Computed values

According to MACE-MPA-0 (machine-learned potential), the Mg-Tl-In-Ga compound Mg₆TlIn₃Ga₆ in C2 has a volume of 22 Å³ per atom. According to HSE06, the (100) surface of CdSe in Pmmn (8.6 Å film) has an ionization potential of 6.3 eV. In the lab, CdSe (wurtzite, P63mc) shows an ionisation energy of 6.5 eV. At the HSE06 level, Y2FeAl6 in Fm-3m (remark: doubtful) shows a formation energy of -0.4 eV per atom. At the r2SCAN+D3(BJ) level, neutral v_S (site 8 of 9) in ordered Hf₀.₆Zr₀.₄S₁.₈Se₀.₂ in P3m1 (45-atom cell) shows a mean outward shift of the defect site's first shell of neighbours of 0.304 Å and a largest shift of a host atom of 0.321 Å. According to PBEsol, HfZrRu2Co8 in P-4m2 has a volume of 12 Å³ per atom. At the r2SCAN+rVV10+SOC level, Te_Se (site 2 of 4) in titanium hafnium tantalum selenide TiHf₂TaSe₈ in P2/m (1 in 16) (remark: doubtful: it includes the strain energy of another functional's geometry) shows a substitution energy of 0.7 eV. According to MS1, the (110) facet of Mo-Cu compound MoCu in P4/mmm (3.6 Å film) has a work function of 4.3 eV. According to PBEsol, the Sc-Ir-Co-In compound ScIrCoIn in F4̄3m has a calculated band gap of 0.0 eV. According to HSE06, the (010) facet of Mg-La-Pt-Pd compound Mg₄La₂PtPd in Amm2 (10.7 Å film) has a work function of 3.2 eV. According to rev-vdW-DF2, the (11-20) surface of BaPdAgZn in R3m (4.5 Å film) (remark: doubtful: it includes the strain energy of another functional's geometry) has a surface energy of 0.8 J/m². According to SevenNet-0 (machine-learned potential), F_O (site 3 of 3) in NaPb₂O₆I in P2₁/c (1 in 24) has a substitution energy of -1.4 eV. According to PBEsol, the (110) facet of V-Co compound V₄Co₅ in I4/mmm (10.7 Å film) has a surface energy of 3.2 J/m². At the PBEsol level, ZrVGe in I4/mmm shows a density of states within about 0.4 eV of the Fermi level of 0.614 states/eV per atom. At the r2SCAN level, the (100) facet of Rh-Ag-Zn compound RhAg₂Zn₅ in I4/mmm (5.9 Å film) shows a surface energy of 1.3 J/m². At the rVV10 level, Ge_Se in 1T-vanadium(IV) selenide (1 in 18) shows a substitution energy of 1.5 eV. At the r2SCAN+D3(BJ) level, the (010) facet of rubidium potassium selenide RbKSe₅ in Cm (8.4 Å film) shows an electron affinity of 3.0 eV. According to HSE12s, the (100) facet of cesium tantalum oxide Cs₃TaO₄ in I4̄2m (12.2 Å film) has a calculated smallest direct gap of 4.248 eV. According to r2SCAN+D3(BJ), PdInF6 in C2/m has a lattice constant a of 5.271 Å, a lattice constant b of 8.173 Å, a lattice constant c of 5.209 Å, a density of 5.122 g/cm³, a mean distance to the nearest neighbour of 1.992 Å and a mean distance from Pd to its 6 nearest neighbours of 2.025 Å. At the PBEsol level, a nanosheet of ordered BiSbTe₀.₅Se₂.₅ shows an electron affinity of 5.0 eV. According to PET-OMat-S (machine-learned potential), Hg substituting for Zn (next to 3 S and 1 Te) in Zn4SSeTe2 in R3m (1 in 16) has a substitution energy of 0.8 eV. According to r2SCAN, the (001) facet of LaCoO₃ (lanthanum cobaltate) in Pnma (5.4 Å film) has a mean distance to the nearest neighbour of 1.942 Å, a distance between the film's outermost nuclei of 4.696 Å and a shortest distance between two atoms of 1.820 Å. At the HSE06 level, ordered GeMgSeS₀.₅Te₀.₅ in Cm shows an onset of strong absorption (10 per μm) of 2.200 eV, a reflectance at 589 nm of 40.38 %, a refractive index at 589 nm of 4.473, an extinction coefficient at 589 nm of 0.235, a refractive index at 193 nm of 1.759 and an extinction coefficient at 193 nm of 2.085. At the LC-ωPBE level, Ni substituting for Mg in rock-salt MgSe in Fm-3m (1 in 27) shows a calculated widest gap near the Fermi level of 7.078 eV, a calculated gap between filled and empty levels of 7.078 eV, a net spin moment of the cell of 2 μB and a largest spin moment on one atom of 1.519 μB. In the lab, undoped MgSe (zinc blende, F-43m) shows a band gap of 4.05 eV (300 K). At the HSE06 level, the (0001) facet of Ag-Cu compound Ag₈Cu in R3̄ (6.9 Å film) (remark: doubtful) shows a density of states within about 0.2 eV of the Fermi level of 0.236 states/eV per atom.